Computed values

crystal, space group, case, method, remark, result
TaOsMgZn, "P4mm, no. 99", under an applied pressure of 8 GPa, PBE, -, electronic DOS in a window of about ±0.2 eV centered on the Fermi energy 0.473 states/eV per atom; average Fermi velocity 4.374 10⁵ m/s
W4PI, P4mm, -, PBE, doubtful: it includes the strain energy of another functional's geometry, E_f 0.27 eV per atom
chalcopyrite MgSiN2, I-42d, -, PW91, -, cell volume per atom 10.8 Å³/atom
tungsten triselenide, "P6/mmm, no. 191", -, r2SCAN, -, E_f 0.15 eV per atom
K4NiAu6Pb2, R-3m, -, PBE, -, cell volume per atom 31.2 Å³/atom
ZrSSe, -, 2D form, PBEsol, -, harmonic mean of the directional hole effective masses 0.191 m_e
Ga4TeSe3, "P-3m1, no. 164", "[11-20], [0001] shear strain component = +2.25%", r²SCAN+D4, -, calculated bandgap 1.08 eV
indium monoselenide, -, 2D form, PBEsol, -, CBM depth below vacuum 4.39 eV